Calculated properties

We ran r²SCAN on Sr2Ni3AgAs4 (P-4m2) and found that its spectral extent of optical hyperbolicity is 0.00 eV and its interband ε_2 averaged over 800–2500 nm is 35.
We ran r²SCAN on ScIrAu2 (P4/mmm) and found that its ε_1 at 633 nm is 0.61 and its Im(ε) at 633 nm is 49.
We ran r2SCAN+rVV10 on DyNpPo4 (Imm2) and found that its mean atoms-in-molecules (AIM) charge on Dy is 1.65 e, its mean atoms-in-molecules (AIM) charge on Np is 1.50 e and its mean atoms-in-molecules (AIM) charge on Po is -0.79 e.
When La12Si6Bi (Im-3) is calculated with r²SCAN, the hydrostatic bulk modulus is 40.2 GPa.